Computed values

(001) triclinic Ta2CuO6 surface (space group P-1, triclinic), 17.8 Å slab by PBEsol (remark: not the ground state) => electron affinity χ 4.37 eV
triclinic Ta3Si (space group P1, triclinic), niobium on the tantalum site (4-fold site), 1 of 24 replaced by WC => DOS within ~0.4 eV of EF 0.675 states/eV per atom
monoclinic Ga2Cu4LaCa2 (space group C2/m, monoclinic) by r²SCAN => enthalpy of formation -0.32 eV atom⁻¹
tetragonal Fe2SrPAs (space group I4mm, tetragonal), gallium on the arsenic site, 1 of 5 replaced by SCAN+rVV10 => DOS within ~0.4 eV of EF 0.645 states/eV per atom
(10-10) hexagonal SnTi6Sb2 surface (space group P-62m, hexagonal), 18.6 Å slab by r²SCAN => surface energy γ 1.63 J/m^2
Rh2Cu5 (space group C2/c), (110) surface, 8.3 Å film by PBEsol => E_vac − EF 4.90 eV
NaF3 (space group R-3m), (11-20) surface, 3.7 Å film by PBEsol => calculated VBM–CBM gap 2.31 eV
orthorhombic MoWTi2Se8 (space group Imm2, orthorhombic) by r²SCAN+rVV10 => DOS within ~0.4 eV of EF 0.267 states/eV per atom
B-Ta2O5 (space group C2/c, monoclinic), sodium on the tantalum site, 1 of 8 replaced by HLE16 => net spin magnetic moment per cell 4.004 Bohr magnetons, maximum atom-resolved spin moment 1.297 Bohr magnetons
CsThS2F (space group P21/m), (010) surface, 4.2 Å film by PET-MAD-S 1.6 (machine-learned potential) => surface energy γ 0.53 J/m^2
monoclinic HgCdSSe (space group Cm, monoclinic), neutral cadmium on the mercury site (next to 3 S and 1 Se), 32-atom simulation cell, with respect to the elemental phases by PET-OMAD-S (machine-learned potential) => formation energy E_f -0.84 eV
tetragonal Cu4ScY5 (space group P4/mmm, tetragonal), neutral vacant copper site (site 1 of 2), 40-atom simulation cell, with respect to the elemental phases by MACE-MPA-0 (machine-learned potential) => formation energy E_f 1.08 eV
AuBiAs (space group P213), (001) surface, 6.6 Å film by r²SCAN => electron affinity χ 4.47 eV
monoclinic Y4N2S2Se (space group C2/m, monoclinic) by HSE06 => enthalpy of formation -2.10 eV atom⁻¹
orthorhombic Au2SrBaAsP (space group C2221, orthorhombic) by HSE06 => enthalpy of formation -0.88 eV atom⁻¹
(11-20) trigonal PtTlAsO6 surface (space group P312, trigonal), 7.6 Å slab by HSE06 => ⟨dNN⟩ 1.867 Å, slab thickness d between the centres of the outermost atoms 6.917 Å, shortest nearest-neighbor distance 1.708 Å
InAlSe2 (space group R3m), (11-20) surface, 3.7 Å film by HSE06 => ionization potential (IP) 6.04 eV
orthorhombic Ga3InP3As (space group Amm2, orthorhombic), germanium on the gallium site (next to 1 As and 3 P), 1 of 12 replaced by PBEsol (remark: doubtful) => ΔE_sub 1.33 eV
hexagonal Mn6BGe2 (space group P-62m, hexagonal) by r²SCAN => DOS within ~0.4 eV of EF 0.479 states/eV per atom, spin polarization near the Fermi level -35.37 %, maximum atom-resolved spin moment 3.369 Bohr magnetons
(11-20) rhombohedral Cu2PtRh surface (space group R3m, rhombohedral), 4.0 Å slab by r²SCAN => ⟨dNN⟩ 2.482 Å, slab thickness d between the centres of the outermost atoms 2.651 Å, shortest nearest-neighbor distance 2.388 Å
tetragonal Al2Ru3Ti (space group P4/mmm, tetragonal) by SevenNet-l3i5 (machine-learned potential) => VRH shear modulus G 76.84 GPa, E_VRH 207.8 GPa, single-crystal elastic constant C11 336.8 GPa, single-crystal elastic constant C12 174.4 GPa, single-crystal elastic constant C13 174.7 GPa, single-crystal elastic constant C33 392.8 GPa
tetragonal In5Ti2Zr (space group I4/mmm, tetragonal), neutral zirconium on the indium site (next to 6 In, 4 Ti and 2 Zr), 32-atom simulation cell, with respect to the elemental phases by r²SCAN+SOC (remark: doubtful: it includes the strain energy of another functional's geometry) => formation energy E_f 0.52 eV
Zr3MoSi2 (space group Pmc21), Cr substituting for Mo, 1 in 4 by PBEsol+DMFT => maximum long-time d-shell magnetic moment in the paramagnetic phase 1.339 Bohr magnetons, highest instantaneous on-site magnetic moment of the d electrons 2.526 Bohr magnetons
Pd8SnAs2 (space group P-1), Cd substituting for Pd (13-fold site), 1 in 24 by r²SCAN => ΔE_sub 0.03 eV